Calculated properties

YSc₂ (C2/m) was studied in r2SCAN, where its elastic stiffness C44 equals 33.0 GPa, its elastic stiffness C55 equals 27.3 GPa, its elastic stiffness C66 equals 30.9 GPa, its elastic stiffness C15 equals -5.4 GPa, its elastic stiffness C25 equals 10.6 GPa and its elastic stiffness C35 equals 5.5 GPa.

Ba3PtS2 (Immm) was studied in r²SCAN+rVV10, where its elastic stiffness C44 equals 17.4 GPa, its elastic stiffness C55 equals 42.0 GPa and its elastic stiffness C66 equals 16.8 GPa.